Within r²SCAN+rVV10, the potassium barium vanadium sulfide KBaVS4 (Pnma) is found to have a shear modulus G of 17 GPa and a Young modulus of 43 GPa.
the zirconium titanium nitride Zr2TiN3 (P-3m1) was studied in r2SCAN meta-GGA, where its shear modulus G equals 165 GPa and its Young modulus equals 411 GPa.
Within r2SCAN meta-GGA, the titanium nitride Ti8N5 (C2/m) is found to have a shear modulus G of 123 GPa and a Young modulus of 308 GPa.
Within DFT (PBEsol), the tantalum aluminum nitride Ta3Al2N (P4132) is found to have a shear modulus G of 129 GPa and a Young modulus of 325 GPa.